Simulation summary

We ran r²SCAN shifted to the HSE06 gap on beta-AlH3 and found that its refractive index at long wavelengths is 1.75, its electronic permittivity is 3.07, its refractive index at 589 nm is 1.80, its Abbe number is 25, its onset of direct absorption at 1 per μm is 5.39 eV and its computed onset above band gap is 1.07 eV.